Calculated properties

compound  space group  method  magnetic moment at the Mn site [μB]  magnetic moment at the As site [μB]
Mn4Co7As6  Im-3m  r2SCAN meta-GGA  4.06  -0.03